According to AM05, GaH2F [P4/mmm] has a lowest optical phonon at the zone centre (negative if imaginary) of 99.40 cm⁻¹.

According to DFT-r2SCAN, Al2NP [P-4m2] has a lowest optical phonon at the zone centre (negative if imaginary) of 225.7 cm⁻¹.

At the PET-OMat-S (machine-learned potential) level, PbZrO3 [Amm2] shows a lowest optical phonon at the zone centre (negative if imaginary) of -66.09 cm⁻¹.

According to GFN1-xTB (tight binding), IrNi3Si8 [Cmmm] has a lowest optical phonon at the zone centre (negative if imaginary) of -105.8 cm⁻¹.

According to SevenNet-l3i5 (machine-learned potential), Zn7S6Se [R3m] has a lowest optical phonon at the zone centre (negative if imaginary) of 33.17 cm⁻¹.

According to PET-MAD-S 1.6 (machine-learned potential), InB4N5 [R3m] has a lowest optical phonon at the zone centre (negative if imaginary) of 57.28 cm⁻¹.

According to DFT-PBEsol, Cs2SeBr6 [Fm-3m] (-1.2% axial strain in the [111] direction) has a lowest optical phonon at the zone centre (negative if imaginary) of 37.19 cm⁻¹, a mean electronic relative permittivity of 4.559, a long-wavelength refractive index (mean over directions) of 2.135 and a birefringence (extraordinary less ordinary index) of 0.023.

According to MACE-MPA-0 (machine-learned potential), RhCo4 [I4/mmm] has a lowest optical phonon at the zone centre (negative if imaginary) of 112.7 cm⁻¹.